Relaxed structures from a DFT study of interstitial C near the interface of SiO2 on the polar faces of 4H-SiC (model 3)

They can include metastable forms and reference structures, such as a clean host or a free molecule. Learned potentials proposed many of the starting structures, and made any amorphous part.

A periodic cell (C92H8O62Si119, charge +1, net moment 1 μB), relaxed in r2SCAN:
281
Lattice="11.0972 0 0 -0.4268 11.089 0 -0.2774 0.1456 26.3739" pbc="T T T"
C 8.039 0.787 0.649
C 4.129 4.495 0.582
C 3.281 7.483 0.576
C 0.045 0.05 0.726
C 5.036 1.523 0.675
C 1.965 2.182 0.727
C 10.135 3.01 0.704
C 7.14 3.761 0.654
C 1.161 5.219 0.72
C 6.319 6.707 0.737
C 5.516 9.644 0.656
C 9.304 5.964 0.769
C 0.34 8.171 0.769
C 8.516 8.982 0.798
C 2.422 10.408 0.821
Si 9.778 1.26 1.248
Si 3.723 2.75 1.206
Si 2.872 5.737 1.241
Si 6.744 2.025 1.283
Si 0.732 3.495 1.307
Si 8.854 4.239 1.294
Si 5.856 4.979 1.278
Si -0.098 6.453 1.341
Si 8.036 7.201 1.316
Si 5.02 7.939 1.277
Si 7.181 10.183 1.345
Si 4.196 10.882 1.257
Si 2.035 8.656 1.352
Si 10.236 9.444 1.38
Si 1.631 0.542 1.596
C 3.73 2.757 3.14
C 9.736 1.272 3.179
C 6.734 2.018 3.178
C 0.753 3.494 3.205
C 8.861 4.233 3.194
C 5.866 4.976 3.172
C 2.891 5.725 3.156
C -0.09 6.455 3.229
C 8.024 7.212 3.206
C 5.018 7.938 3.177
C 2.046 8.662 3.241
C 7.173 10.161 3.219
C 4.177 10.885 3.177
C 10.183 9.422 3.262
C 1.621 0.54 3.389
Si 6.309 0.295 3.822
Si 8.446 2.505 3.812
Si 5.443 3.251 3.793
Si 2.464 3.994 3.798
Si 10.572 4.731 3.834
Si 7.584 5.471 3.811
Si 4.591 6.21 3.803
Si 1.617 6.939 3.844
Si 6.734 8.429 3.82
Si 3.751 9.165 3.833
Si 8.887 10.649 3.848
Si 3.351 1.045 3.858
Si 0.317 1.79 3.88
Si 9.733 7.692 3.852
Si 0.774 9.882 3.919
C 6.312 0.29 5.722
C 8.445 2.507 5.718
C 5.449 3.25 5.701
C 2.468 3.99 5.707
C 10.58 4.733 5.736
C 7.586 5.471 5.715
C 4.595 6.211 5.704
C 1.62 6.944 5.742
C 9.729 7.69 5.75
C 6.736 8.425 5.717
C 3.75 9.169 5.734
C 8.879 10.643 5.747
C 3.337 1.04 5.751
C 0.326 1.783 5.766
C 0.769 9.896 5.799
Si 6.732 2.019 6.328
Si 3.747 2.768 6.346
Si 8.871 4.238 6.335
Si 5.873 4.978 6.324
Si 2.895 5.707 6.338
Si 8.018 7.196 6.343
Si 5.031 7.932 6.333
Si 7.167 10.144 6.347
Si 1.617 0.55 6.377
Si 9.72 1.28 6.364
Si 0.765 3.507 6.363
Si -0.087 6.458 6.362
Si 2.05 8.663 6.379
Si 10.152 9.41 6.388
Si 4.182 10.89 6.353
C 9.724 1.274 8.249
C 6.729 2.017 8.219
C 3.736 2.764 8.238
C 8.878 4.243 8.225
C 5.868 4.979 8.219
C 2.89 5.704 8.23
C 8.026 7.199 8.236
C 5.034 7.929 8.223
C 7.168 10.136 8.245
C 4.176 10.89 8.242
C 1.609 0.55 8.28
C 0.768 3.504 8.264
C -0.082 6.467 8.262
C 2.05 8.666 8.281
C 10.154 9.414 8.291
Si 8.015 0.78 8.847
Si 5.012 1.538 8.85
Si 7.161 3.752 8.819
Si 6.323 6.703 8.842
Si 3.341 7.409 8.846
Si 10.996 0.052 8.917
Si 2.045 2.272 8.911
Si 10.151 2.999 8.86
Si 4.159 4.479 8.869
Si 1.189 5.23 8.888
Si 9.307 5.972 8.862
Si 0.333 8.185 8.915
Si 8.452 8.911 8.906
Si 5.455 9.653 8.857
Si 2.47 10.409 8.87
C 8.003 0.773 10.728
C 4.999 1.545 10.74
C 10.146 2.992 10.748
C 7.159 3.762 10.69
C 6.336 6.706 10.729
C 3.359 7.382 10.736
C -0.114 0.061 10.842
C 2.04 2.266 10.841
C 4.142 4.479 10.778
C 1.179 5.232 10.797
C 9.324 5.98 10.755
C 8.466 8.904 10.835
C 5.448 9.651 10.753
C 2.471 10.416 10.777
C 0.357 8.2 10.866
Si 6.724 2.033 11.268
Si 8.876 4.246 11.301
Si 5.868 4.986 11.305
Si 2.131 8.648 11.259
Si 9.664 1.297 11.42
Si 0.735 3.509 11.403
Si -0.084 6.46 11.447
Si 8.033 7.155 11.422
Si 5.053 7.91 11.351
Si 7.157 10.143 11.375
Si 4.188 10.912 11.363
Si 1.596 0.532 11.459
Si 3.754 2.773 11.466
Si 2.868 5.696 11.451
Si 10.159 9.444 11.521
C 6.712 2.042 13.08
C 8.869 4.256 13.13
C 5.822 5.009 13.132
C 2.474 8.806 13.091
C 5.071 7.883 13.239
C 0.688 3.53 13.289
C 7.109 10.132 13.258
C 4.222 10.978 13.258
C 1.574 0.568 13.37
C 9.596 1.319 13.356
C 2.825 5.711 13.432
C -0.141 6.439 13.366
C 8.024 7.109 13.356
C 3.767 2.79 13.471
C 10.078 9.482 13.504
Si 6.34 0.402 13.77
Si 0.219 1.825 13.849
Si 6.769 8.357 13.844
Si 8.263 2.673 13.866
Si 5.628 3.321 13.899
Si 10.459 4.737 13.894
Si 7.509 5.275 13.886
Si 4.6 6.163 13.884
Si 4.082 9.277 13.919
Si 3.331 1.033 13.951
Si 9.684 7.679 14.025
C 1.526 8.643 13.998
Si 8.719 10.695 13.996
Si 2.363 3.927 14.05
Si 1.479 6.792 14.185
Si 0.551 10.158 14.349
C 7.145 3.744 15.118
O 6.438 0.601 15.388
O 0.101 1.893 15.463
O 10.229 4.896 15.534
O 4.779 5.962 15.499
H 9.713 7.645 15.507
O 6.717 8.245 15.47
O 3.366 0.795 15.564
O 4.268 9.183 15.557
O 8.432 10.709 15.631
O 1.995 3.715 15.687
O 1.736 6.921 15.793
O 0.749 10.476 15.951
H 7.144 3.743 16.203
Si 0.963 2.721 16.546
Si 5.569 8.755 16.498
Si 7.095 11.145 16.464
Si 2.336 0.286 16.705
Si 10.457 4.897 17.145
Si 4.72 6.046 17.111
O 6.297 9.973 17.271
O 1.751 1.624 17.413
Si 1.863 6.628 17.387
O 7.9 1.238 17.468
O -0.152 3.398 17.5
O 5.193 7.555 17.503
O 3.225 5.825 17.643
O 0.607 5.73 17.699
O 5.582 4.876 17.788
O 2.678 10.581 17.854
O 9.267 5.582 17.999
O 1.808 7.823 18.465
Si 7.618 1.682 18.979
O 7.07 3.2 19.042
Si 5.745 4.11 19.211
O 10.479 7.678 19.44
Si 9.588 6.305 19.454
Si 2.573 10.545 19.474
O 4.482 3.169 19.595
O 6.542 0.689 19.689
O 9.02 1.601 19.779
Si 0.883 8.226 19.759
O 3.836 9.627 19.914
O 1.151 9.833 19.868
O 8.143 6.708 20.025
O 3.064 0.95 20.102
O 10.375 5.174 20.325
O 5.958 5.229 20.352
O 5.849 7.877 20.532
Si 3.865 2.204 20.76
Si 6.745 6.564 20.812
Si 4.762 8.954 21.059
O 1.313 7.623 21.206
Si 6.291 0.616 21.306
Si 9.076 1.686 21.389
O 5.053 1.582 21.67
O 2.941 3.087 21.736
O 9.432 3.184 21.829
Si 10.353 4.505 21.799
O 5.571 10.18 21.761
O 10.149 0.65 21.993
O 7.626 1.232 21.982
O 2.808 5.727 22.088
O 3.774 8.174 22.058
Si 2.449 7.292 22.316
O 0.703 4.174 22.405
O 7.089 6.389 22.386
Si 2.303 4.28 22.61
O 9.639 5.58 22.749
O 8.743 9.631 23.238
Si 8.258 5.999 23.425
Si 9.512 11.047 23.432
O 2.002 7.597 23.878
O -0.116 11.002 24.1
O 2.707 4.201 24.192
O 8.671 7.275 24.307
O 9.043 0.83 24.448
Si 8.062 8.739 24.406
O 7.792 4.898 24.484
O 6.454 8.614 24.503
O 7.143 2.424 24.643
O 5.289 4.141 24.585
O 5.969 11.101 24.646
O 4.085 6.414 24.742
O 3.962 9.115 24.676
Si 3.173 7.735 25.047
Si 3.925 4.829 25.087
Si 7.602 0.988 25.168
Si 6.766 3.874 25.174
Si 5.391 9.674 25.173
Si 0.833 0.386 25.543
O 1.372 1.961 25.681
O 8.544 9.442 25.773
O 1.756 10.542 25.771
H 4.767 1.65 25.949
H 9.889 3.178 25.979
H 0.831 5.36 25.995
H 6.059 6.853 26.015
H 0.064 8.328 26.044
H 9.063 6.123 26.055

A periodic cell (C92H8O62Si119, charge -1, net moment 1 μB), relaxed in r2SCAN:
281
Lattice="11.0972 0 0 -0.4268 11.089 0 -0.2774 0.1456 26.3739" pbc="T T T"
C 8.023 0.79 0.642
C 7.125 3.763 0.648
C 4.115 4.497 0.575
C 3.267 7.485 0.566
C 5.502 9.646 0.647
C 0.03 0.053 0.718
C 5.022 1.526 0.667
C 1.951 2.185 0.717
C 10.12 3.013 0.694
C 1.147 5.223 0.71
C 6.305 6.709 0.728
C 9.29 5.966 0.76
C 0.325 8.174 0.758
C 8.501 8.984 0.789
C 2.409 10.411 0.812
Si 9.763 1.265 1.245
Si 3.709 2.752 1.205
Si 2.858 5.739 1.239
Si 6.729 2.028 1.284
Si 0.718 3.499 1.302
Si 8.84 4.243 1.292
Si 5.842 4.982 1.278
Si -0.112 6.456 1.336
Si 8.022 7.203 1.313
Si 5.007 7.941 1.274
Si 2.021 8.659 1.346
Si 7.166 10.185 1.341
Si 4.182 10.886 1.256
Si 10.221 9.446 1.377
Si 1.618 0.546 1.59
C 3.716 2.76 3.131
C 2.878 5.728 3.147
C 9.721 1.278 3.167
C 6.719 2.023 3.17
C 0.739 3.498 3.191
C 8.846 4.236 3.184
C 5.852 4.979 3.165
C -0.105 6.458 3.217
C 8.009 7.215 3.196
C 5.005 7.94 3.167
C 2.033 8.666 3.228
C 10.168 9.426 3.25
C 7.158 10.164 3.208
C 4.163 10.889 3.167
C 1.607 0.545 3.377
Si 6.296 0.299 3.823
Si 8.431 2.51 3.813
Si 5.429 3.256 3.798
Si 2.451 3.997 3.798
Si 10.557 4.734 3.83
Si 7.569 5.475 3.814
Si 4.578 6.214 3.805
Si 1.604 6.942 3.84
Si 9.718 7.695 3.85
Si 6.72 8.433 3.82
Si 3.738 9.169 3.831
Si 8.87 10.655 3.844
Si 3.338 1.049 3.858
Si 0.301 1.795 3.876
Si 0.76 9.887 3.914
C 6.299 0.297 5.711
C 3.324 1.045 5.74
C 8.428 2.513 5.71
C 5.436 3.256 5.697
C 2.455 3.991 5.697
C 10.564 4.733 5.72
C 7.572 5.476 5.709
C 4.584 6.215 5.697
C 1.606 6.946 5.725
C 9.713 7.694 5.736
C 6.723 8.43 5.708
C 3.738 9.174 5.72
C 8.859 10.652 5.731
C 0.309 1.79 5.75
C 0.753 9.902 5.779
Si 6.717 2.023 6.339
Si 8.857 4.242 6.341
Si 5.86 4.984 6.337
Si 2.882 5.71 6.34
Si 5.019 7.938 6.339
Si 1.6 0.558 6.37
Si 9.704 1.286 6.365
Si 3.735 2.77 6.355
Si 0.751 3.511 6.365
Si -0.102 6.457 6.354
Si 8.004 7.201 6.351
Si 2.037 8.668 6.373
Si 10.132 9.42 6.377
Si 7.15 10.15 6.354
Si 4.173 10.895 6.355
C 1.591 0.564 8.248
C 9.708 1.282 8.24
C 6.715 2.021 8.221
C 3.728 2.768 8.238
C 8.864 4.247 8.22
C 5.858 4.985 8.223
C 2.879 5.705 8.214
C -0.098 6.462 8.23
C 8.011 7.203 8.233
C 5.023 7.936 8.213
C 2.034 8.672 8.25
C 7.147 10.142 8.242
C 4.17 10.896 8.225
C 0.757 3.512 8.253
C 10.129 9.428 8.253
Si 7.151 3.754 8.837
Si 3.329 7.414 8.845
Si 2.458 10.428 8.85
Si 10.986 0.057 8.907
Si 8.001 0.782 8.858
Si 4.998 1.533 8.874
Si 2.034 2.279 8.914
Si 10.142 3.006 8.865
Si 4.147 4.485 8.885
Si 1.18 5.241 8.89
Si 9.297 5.978 8.867
Si 6.304 6.714 8.866
Si 0.3 8.19 8.873
Si 8.437 8.919 8.909
Si 5.433 9.655 8.881
C 7.995 0.77 10.729
C 10.146 2.999 10.742
C 7.158 3.758 10.704
C 9.321 5.984 10.749
C 6.31 6.722 10.745
C 3.331 7.393 10.701
C 0.291 8.204 10.748
C 2.45 10.445 10.702
C 10.979 0.067 10.817
C 4.987 1.527 10.76
C 2.035 2.28 10.829
C 4.137 4.488 10.784
C 1.177 5.248 10.791
C 8.45 8.912 10.822
C 5.426 9.648 10.774
Si 2.045 8.676 11.196
Si 6.712 2.019 11.293
Si 8.884 4.255 11.315
Si 5.865 4.994 11.318
Si 1.603 0.53 11.444
Si 9.665 1.296 11.413
Si 0.741 3.525 11.407
Si -0.073 6.499 11.442
Si 8.024 7.161 11.424
Si 4.993 7.923 11.421
Si 7.14 10.136 11.395
Si 4.14 10.871 11.421
Si 3.752 2.775 11.479
Si 2.865 5.73 11.471
Si 10.161 9.44 11.496
C 2.422 8.735 12.857
C 6.719 2.004 13.104
C 8.924 4.272 13.146
C 5.852 4.994 13.141
C 1.596 0.558 13.345
C 9.62 1.316 13.331
C 0.715 3.541 13.289
C 8.049 7.112 13.339
C 5.056 7.873 13.315
C 7.132 10.117 13.273
C 4.181 10.909 13.319
C -0.042 6.528 13.36
C 3.779 2.789 13.476
C 2.859 5.721 13.45
C 10.15 9.475 13.463
Si 6.312 0.341 13.805
Si 0.249 1.809 13.826
Si 8.292 2.666 13.857
Si 5.648 3.306 13.901
Si 10.536 4.805 13.894
Si 7.542 5.282 13.878
Si 4.63 6.159 13.894
Si 6.766 8.339 13.861
Si 3.34 1.018 13.953
Si 9.726 7.701 13.999
Si 3.844 9.166 14.048
Si 8.779 10.678 13.968
Si 2.386 3.948 14.058
Si 1.616 6.969 14.216
C 2.013 8.766 14.254
Si 0.704 10.048 14.299
C 7.178 3.741 15.113
O 6.488 0.569 15.422
O 0.097 1.895 15.437
O 10.316 4.954 15.545
O 4.792 5.946 15.521
H 9.725 7.674 15.482
O 6.865 8.202 15.488
O 3.336 0.845 15.582
O 8.521 10.733 15.612
O 2.008 3.692 15.7
O 4.475 9.222 15.655
O 1.616 6.704 15.848
O 0.705 10.497 15.916
H 7.191 3.734 16.198
Si 0.956 2.701 16.527
Si 5.737 8.733 16.528
Si 7.187 11.132 16.455
Si 2.29 0.274 16.674
Si 4.779 6.062 17.121
Si 10.523 4.902 17.152
O 6.507 9.931 17.32
O 1.706 1.6 17.426
Si 1.867 6.574 17.419
O 7.954 1.253 17.46
O -0.182 3.369 17.474
O 5.38 7.512 17.541
O 3.295 5.907 17.713
O 5.594 4.836 17.783
O 2.633 10.575 17.844
O 0.675 5.624 17.88
O 9.307 5.604 17.973
O 1.769 7.825 18.453
Si 7.641 1.674 18.96
O 7.077 3.184 19.076
Si 5.745 4.091 19.202
Si 9.582 6.304 19.432
Si 2.552 10.538 19.449
O 10.454 7.686 19.47
O 4.481 3.151 19.593
O 6.564 0.676 19.676
Si 0.871 8.22 19.749
O 9.033 1.601 19.788
O 3.825 9.627 19.898
O 1.145 9.823 19.893
O 8.123 6.694 19.986
O 3.053 0.935 20.11
O 10.327 5.172 20.342
O 5.942 5.211 20.353
O 5.835 7.864 20.534
Si 3.862 2.187 20.75
Si 6.736 6.55 20.784
Si 4.749 8.95 21.036
O 1.301 7.603 21.2
Si 6.295 0.604 21.283
Si 9.07 1.683 21.391
O 5.057 1.567 21.657
O 2.951 3.075 21.741
O 5.567 10.169 21.744
Si 10.34 4.499 21.805
O 9.421 3.177 21.856
O 10.148 0.651 21.998
O 7.624 1.215 21.982
O 3.761 8.178 22.047
O 2.813 5.72 22.086
Si 2.442 7.287 22.301
O 0.704 4.166 22.384
O 7.104 6.38 22.359
Si 2.302 4.273 22.597
O 9.65 5.559 22.792
O 8.727 9.633 23.23
Si 8.251 5.996 23.419
Si 9.499 11.046 23.43
O 1.996 7.59 23.868
O -0.13 10.994 24.1
O 2.692 4.201 24.187
O 8.655 7.279 24.296
O 9.03 0.829 24.446
Si 8.044 8.741 24.397
O 7.757 4.911 24.481
O 6.437 8.617 24.492
O 7.138 2.429 24.635
O 5.268 4.127 24.58
O 5.956 11.103 24.639
O 4.078 6.41 24.735
O 3.949 9.114 24.667
Si 3.163 7.732 25.04
Si 3.909 4.826 25.084
Si 7.589 0.991 25.166
Si 6.747 3.874 25.173
Si 5.376 9.676 25.168
Si 0.818 0.387 25.541
O 1.357 1.963 25.669
O 8.526 9.444 25.762
O 1.744 10.547 25.761
H 4.753 1.653 25.942
H 9.873 3.183 25.97
H 0.819 5.365 25.985
H 9.049 6.125 26.045
H 6.045 6.851 26.007
H 0.048 8.332 26.034

A periodic cell (C92H8O62Si119, charge -1, net moment 1 μB), relaxed in r2SCAN:
281
Lattice="11.0972 0 0 -0.4268 11.089 0 -0.2774 0.1456 26.3739" pbc="T T T"
C 8.024 0.788 0.642
C 7.124 3.761 0.649
C 4.113 4.495 0.575
C 3.269 7.482 0.566
C 5.502 9.644 0.647
C 0.031 0.052 0.717
C 5.022 1.524 0.669
C 1.952 2.183 0.719
C 10.121 3.012 0.695
C 1.148 5.221 0.711
C 6.305 6.707 0.728
C 9.29 5.965 0.759
C 0.327 8.172 0.758
C 8.502 8.982 0.789
C 2.41 10.409 0.812
Si 9.764 1.264 1.245
Si 3.709 2.751 1.207
Si 2.859 5.737 1.241
Si 6.729 2.026 1.285
Si 0.719 3.497 1.303
Si 8.84 4.241 1.292
Si 5.841 4.98 1.278
Si -0.112 6.455 1.336
Si 8.022 7.201 1.313
Si 5.008 7.939 1.275
Si 2.022 8.656 1.346
Si 7.167 10.183 1.341
Si 4.183 10.884 1.256
Si 10.222 9.444 1.377
Si 1.619 0.544 1.591
C 3.718 2.759 3.134
C 2.88 5.727 3.148
C 9.723 1.277 3.167
C 6.721 2.021 3.171
C 0.742 3.497 3.193
C 8.847 4.235 3.184
C 5.853 4.978 3.166
C -0.103 6.457 3.217
C 8.011 7.214 3.197
C 5.007 7.939 3.168
C 2.035 8.664 3.228
C 10.17 9.425 3.25
C 7.16 10.162 3.208
C 4.165 10.887 3.168
C 1.609 0.544 3.377
Si 6.299 0.298 3.823
Si 8.433 2.508 3.814
Si 5.431 3.255 3.799
Si 2.453 3.996 3.801
Si 10.559 4.731 3.83
Si 7.571 5.473 3.814
Si 4.58 6.213 3.808
Si 1.606 6.941 3.841
Si 9.72 7.694 3.85
Si 6.721 8.431 3.822
Si 3.74 9.167 3.832
Si 8.873 10.654 3.844
Si 3.34 1.048 3.859
Si 0.304 1.793 3.877
Si 0.762 9.885 3.914
C 6.303 0.297 5.71
C 3.328 1.044 5.741
C 8.432 2.511 5.712
C 5.439 3.255 5.699
C 2.459 3.992 5.702
C 10.566 4.731 5.718
C 7.574 5.474 5.71
C 4.586 6.214 5.702
C 1.609 6.945 5.727
C 9.715 7.693 5.736
C 6.724 8.428 5.712
C 3.742 9.173 5.721
C 8.862 10.652 5.73
C 0.312 1.789 5.751
C 0.757 9.9 5.78
Si 6.721 2.022 6.34
Si 8.859 4.241 6.342
Si 5.864 4.983 6.339
Si 2.885 5.713 6.347
Si 5.019 7.937 6.344
Si 1.603 0.556 6.372
Si 9.709 1.284 6.367
Si 3.739 2.77 6.357
Si 0.754 3.51 6.366
Si -0.1 6.454 6.351
Si 8.006 7.199 6.353
Si 2.041 8.667 6.375
Si 10.135 9.419 6.376
Si 7.154 10.15 6.354
Si 4.178 10.895 6.353
C 1.596 0.564 8.249
C 9.715 1.279 8.242
C 6.72 2.02 8.223
C 3.734 2.768 8.239
C 8.868 4.245 8.222
C 5.863 4.984 8.226
C 2.884 5.71 8.227
C -0.096 6.456 8.223
C 8.013 7.201 8.235
C 5.022 7.935 8.223
C 10.131 9.428 8.249
C 7.154 10.142 8.24
C 4.178 10.896 8.22
C 0.76 3.512 8.253
C 2.037 8.673 8.252
Si 7.156 3.753 8.841
Si 2.467 10.43 8.845
Si 10.994 0.053 8.914
Si 8.007 0.781 8.858
Si 5.003 1.531 8.875
Si 2.038 2.28 8.914
Si 10.146 3.004 8.867
Si 4.152 4.485 8.887
Si 1.181 5.24 8.892
Si 9.302 5.976 8.869
Si 6.306 6.714 8.868
Si 3.326 7.421 8.867
Si 0.299 8.183 8.861
Si 8.442 8.918 8.91
Si 5.441 9.657 8.876
C 8.003 0.771 10.729
C 10.151 2.996 10.744
C 7.162 3.757 10.71
C 3.328 7.41 10.748
C 0.289 8.189 10.719
C 2.472 10.451 10.693
C -0.105 0.06 10.825
C 4.994 1.525 10.766
C 2.041 2.285 10.822
C 4.143 4.488 10.785
C 1.18 5.247 10.792
C 9.325 5.981 10.754
C 6.312 6.721 10.75
C 8.458 8.912 10.819
C 5.44 9.65 10.768
Si 2.031 8.696 11.197
Si 6.719 2.017 11.297
Si 8.89 4.253 11.32
Si 5.869 4.992 11.322
Si 9.676 1.29 11.417
Si 0.745 3.524 11.409
Si -0.066 6.501 11.448
Si 8.031 7.163 11.423
Si 5.006 7.931 11.413
Si 7.155 10.136 11.391
Si 4.153 10.868 11.413
Si 1.617 0.536 11.452
Si 3.755 2.774 11.479
Si 2.867 5.72 11.474
Si 10.178 9.428 11.513
C 1.761 8.998 12.861
C 6.715 1.997 13.111
C 5.852 4.999 13.146
C 8.925 4.271 13.152
C 1.604 0.626 13.34
C 9.62 1.312 13.33
C 0.71 3.549 13.288
C 8.04 7.11 13.338
C 5.02 7.899 13.312
C 7.133 10.12 13.269
C 4.167 10.86 13.324
C 2.867 5.694 13.441
C -0.033 6.533 13.38
C 3.792 2.782 13.477
C 10.119 9.468 13.475
Si 6.31 0.328 13.799
Si 0.247 1.818 13.833
Si 6.766 8.351 13.848
Si 8.297 2.659 13.858
Si 5.648 3.306 13.904
Si 10.541 4.808 13.902
Si 7.544 5.28 13.88
Si 4.622 6.156 13.893
Si 3.335 1.018 13.954
Si 9.722 7.708 14.011
Si 8.785 10.675 13.982
Si 2.384 3.926 14.055
Si 0.776 10 14.12
Si 1.655 6.93 14.238
C 2.154 8.686 14.235
Si 3.917 9.163 14.2
C 7.178 3.738 15.115
O 6.461 0.526 15.425
O 0.048 1.925 15.437
O 4.785 5.977 15.524
H 9.699 7.661 15.493
O 6.86 8.212 15.477
O 3.363 0.818 15.579
O 10.33 4.946 15.556
O 8.514 10.754 15.621
O 2.013 3.67 15.697
O 4.48 9.2 15.767
O 0.719 10.486 15.793
O 1.635 6.692 15.867
H 7.192 3.729 16.2
Si 0.947 2.685 16.525
Si 7.182 11.14 16.46
Si 2.261 0.23 16.619
Si 5.792 8.712 16.583
Si 4.795 6.05 17.127
Si 10.537 4.896 17.163
O 6.549 9.924 17.349
O 1.686 1.556 17.39
Si 1.876 6.573 17.441
O 7.914 1.28 17.451
O -0.163 3.366 17.496
O 5.451 7.474 17.571
O 3.316 5.927 17.734
O 5.591 4.8 17.762
O 2.588 10.54 17.816
O 0.687 5.618 17.897
O 9.315 5.6 17.972
O 1.769 7.819 18.476
Si 7.625 1.677 18.964
O 7.076 3.189 19.108
Si 5.735 4.088 19.201
Si 9.575 6.305 19.431
Si 2.535 10.532 19.421
O 10.443 7.689 19.47
O 4.469 3.151 19.586
O 6.547 0.677 19.672
O 9.022 1.581 19.78
Si 0.857 8.221 19.76
O 3.817 9.629 19.876
O 1.135 9.822 19.901
O 8.109 6.693 19.973
O 3.048 0.932 20.08
O 5.915 5.23 20.333
O 10.318 5.176 20.346
O 5.828 7.875 20.534
Si 3.846 2.182 20.736
Si 6.723 6.556 20.774
Si 4.73 8.955 21.025
O 1.275 7.602 21.215
Si 6.278 0.605 21.28
Si 9.06 1.674 21.384
O 5.04 1.568 21.65
O 2.933 3.07 21.728
O 5.543 10.173 21.741
O 9.412 3.169 21.841
Si 10.33 4.492 21.803
O 10.141 0.648 21.995
O 7.612 1.21 21.976
O 3.741 8.18 22.032
O 2.799 5.718 22.082
O 7.096 6.374 22.347
Si 2.428 7.284 22.302
O 0.693 4.159 22.385
Si 2.292 4.268 22.592
O 9.638 5.544 22.796
O 8.728 9.631 23.23
Si 8.238 5.993 23.413
Si 9.499 11.045 23.429
O 1.994 7.586 23.872
O -0.13 10.997 24.098
O 2.687 4.197 24.181
O 8.651 7.277 24.285
O 9.029 0.825 24.446
Si 8.044 8.739 24.396
O 7.737 4.919 24.482
O 6.438 8.618 24.491
O 7.144 2.43 24.634
O 5.259 4.111 24.583
O 5.953 11.104 24.64
O 4.077 6.403 24.733
O 3.951 9.108 24.665
Si 3.164 7.726 25.04
Si 3.904 4.819 25.082
Si 7.588 0.99 25.166
Si 6.74 3.87 25.174
Si 5.375 9.675 25.168
Si 0.819 0.386 25.54
O 1.359 1.962 25.67
O 8.53 9.438 25.762
O 1.745 10.546 25.76
H 4.753 1.652 25.944
H 9.875 3.182 25.97
H 0.82 5.363 25.986
H 9.048 6.124 26.044
H 6.045 6.849 26.007
H 0.051 8.33 26.034
